Simulation summary

Crystal & Symmetry & Theory & Result & measured \\
\hline
Pd5CdSe & P4/mmm & r2SCAN & integrated solar absorptance A$_{sol}$ of an optically flat surface 36 %; −ε$_1$/ε$_2$ at 633 nm 0.39; R at 633 nm 62 %; luminous transmittance in daylight (10 nm film) 24 %; absolute reflectance anisotropy between polarizations at 633 nm 0 points; mean interband contribution to Im ε between 800 and 2500 nm 49.2 & - \\
OsLu$_4$ & I4/mmm, No. 139 & PBEsol & magnetic moment 0.00 μB/atom & - \\
rutile TiO$_2$ & P4$_2$/mnm, No. 136 & r2SCAN with independent particles and G0W0's gap & IPA optical dielectric constant 5.99 & electronic permittivity = 7.37 (rutile, weighted mean over directions) \\
LiSbO$_3$ & R3c, No. 161 & r2SCAN & conduction-band effective mass 0.48 m_0 & - \\